{"formula": "a regular Ga atom (as a self-trapping site) near the interface of amorphous HfO2 on amorphous InGaZnO4", "case": "6.4 Å into the amorphous InGaZnO4 from interface 1, at a site bonded to 4 O", "xc": "TASK", "remark": "one site in one model; shallow levels aren't counted", "stable charge state across the a-InGaZnO₄ band gap [e]": 0.00}
{"formula": "the aqueous cleavage of the Ge-O bond of GeF3-OSiH3 (a cluster model of SiGe's oxide) by water", "case": "3 further explicit waters, in pure water, associative path", "xc": "LC-ωPBE-D3(BJ)/SMD//B3LYP-D4", "remark": "this method missed its lab check", "free energy of the Ge–O bond-breaking transition state TS4 relative to the isolated reactants at 25 °C [kJ/mol]": 2.4, "ΔGPC relative to isolated reactants (T = 25 °C) [kJ/mol]": -21.2}